## tetragonal SrLi4N2 [I4_1/amd]
GGA-PBEsol results
hole mass (harmonic mean over directions): 4.342 m_e

## Pb7S6Se [R3m]
GGA-PBE results
hole mass (harmonic mean over directions): 0.760 m_e

## monoclinic Sn2Ge2SSe3 [Pm], +0.75% shear strain between [001] and [100]
r2SCAN+rVV10 results
hole mass (harmonic mean over directions): 0.428 m_e
energy relative to the unstrained cell: 0.093 meV/atom
shear stress: 0.155 GPa

## orthorhombic WTiO5 [Pmc2_1], +2.25% shear strain between [001] and [010]
TPSS results
remark: doubtful: the cell may not be fully relaxed
hole mass (harmonic mean over directions): 1.776 m_e

## BiNbO4 [Pnna], +4.5% shear strain between [100] and [010]
r²SCAN results
remark: doubtful
hole mass (harmonic mean over directions): 3.279 m_e

## cubic TiZrBa2O6 [Fm-3m], -0.5% uniaxial strain along [111]
GGA-PBE results
remark: doubtful
hole mass (harmonic mean over directions): 1.244 m_e

## monoclinic Cu4CdMgSi2Se8 [Pm], +2% biaxial strain in the (001) plane
GGA-PBE results
remark: doubtful
hole mass (harmonic mean over directions): 0.330 m_e

## orthorhombic Ga3InP2As2 [Pmm2], +1% biaxial strain in the (001) plane
GLLB-SC results
hole mass (harmonic mean over directions): 0.163 m_e

## tetragonal HSe [P4_12_12]
rev-vdW-DF2 results
hole mass (harmonic mean over directions): 1.451 m_e
shear modulus (Hill average): 6.56 GPa
Young's modulus (Hill average): 16.68 GPa
elastic constant C11: 18.34 GPa
elastic constant C12: 8.48 GPa

## monoclinic ordered Hf0.25Ti0.75O2 [Cm], +3.6% biaxial strain in the (001) plane
GFN1-xTB (tight binding) results
remark: doubtful
hole mass (harmonic mean over directions): 3.595 m_e
energy relative to the unstrained cell: 20.48 meV/atom
mean in-plane stress, positive in tension: 7.456 GPa

## YAlN2 [R3m]
GGA-PBEsol results
hole mass (harmonic mean over directions): 2.164 m_e
elastic constant C11: 206.0 GPa
elastic constant C12: 86.83 GPa
elastic constant C13: 88.60 GPa
elastic constant C33: 310.9 GPa

## 21R-SiC, +0.8% biaxial strain in the (0001) plane
vdW-DF-C09 results
hole mass (harmonic mean over directions): 0.620 m_e
experiment: unstrained SiC (α, P63mc): hole mass 1 m_e (weighted average)

## CsRbFCl [P4mm]
GGA-PBE results
remark: doubtful
hole mass (harmonic mean over directions): 4.411 m_e

## K2PdC2 [P-3m1], -1.5% biaxial strain in the (10-10) plane
GGA-PBE results
remark: doubtful
hole mass (harmonic mean over directions): 0.698 m_e

## MgHfO3 [P4mm]
GGA-PBEsol results
remark: doubtful
hole mass (harmonic mean over directions): 1.779 m_e

## monoclinic Ga4ScYN6 [Cm], +2.4% biaxial strain in the (001) plane
GLLB-SC results
hole mass (harmonic mean over directions): 1.356 m_e

## tetragonal ordered Cd0.5Zn0.5Se [P-4m2], +3% biaxial strain in the (001) plane
LDA results
hole mass (harmonic mean over directions): 0.137 m_e

## Al8As7Sb [Pm], -2.4% uniaxial strain along [010]
LDA results
remark: doubtful
hole mass (harmonic mean over directions): 0.282 m_e

## rhombohedral AlScO3 [R3c]
LDA results
hole mass (harmonic mean over directions): 1.096 m_e

## Li2TeO3 [Cc], -0.5% biaxial strain in the (100) plane
LDA results
remark: doubtful
hole mass (harmonic mean over directions): 1.975 m_e

## ReO3-type WO3, +1% biaxial strain in the (001) plane
r²SCAN results
remark: doubtful
hole mass (harmonic mean over directions): 1.688 m_e

## ZrWO5 [Pm], -1% biaxial strain in the (001) plane
GLLB-SC results
hole mass (harmonic mean over directions): 2.189 m_e

## trigonal Zn2Cd4SSe5 [P3m1]
r²SCAN results
hole mass (harmonic mean over directions): 0.349 m_e

## 1T-SnSSe, +2.4% uniaxial strain along [11-20]
PBEsol+D3 results
remark: doubtful: the gap is so narrow that the bands may be inverted
hole mass (harmonic mean over directions): 0.515 m_e

## Sr2ZrPbO6 [Fm-3m]
GGA-PBEsol results
remark: doubtful
hole mass (harmonic mean over directions): 1.244 m_e

## trigonal ZnPb2I6 [P3m1]
LDA results
hole mass (harmonic mean over directions): 0.496 m_e

## rhombohedral ordered Si1.5Ge1.5N4 [R3], +3% uniaxial strain along [0001]
GGA-PBEsol results
remark: doubtful
hole mass (harmonic mean over directions): 1.286 m_e

## monoclinic ZnSc2SiO6 [P2_1/c], +1.5% shear strain between [100] and [010]
GGA-PBEsol results
remark: doubtful
hole mass (harmonic mean over directions): 3.022 m_e

## BaSrTi2O6 [Fm-3m], -3% biaxial strain in the (111) plane
GGA-PBEsol results
hole mass (harmonic mean over directions): 1.038 m_e
energy relative to the unstrained cell: 28.87 meV/atom
mean in-plane stress, positive in tension: -12.83 GPa

## monoclinic Ca4GeN4 [P2_1/c], +3% biaxial strain in the (010) plane, other dimensions held
r2SCAN+D3(BJ)-ATM results
remark: doubtful
hole mass (harmonic mean over directions): 1.874 m_e

## trigonal MoSSe [P3m1], +1.5% biaxial strain in the (0001) plane
PBE+D3(BJ) results
hole mass (harmonic mean over directions): 0.766 m_e
energy relative to the unstrained cell: 5.977 meV/atom
mean in-plane stress, positive in tension: 3.560 GPa

## cubic ScRb3Cl6 [Fm-3m]
BLYP results
remark: doubtful
hole mass (harmonic mean over directions): 2.829 m_e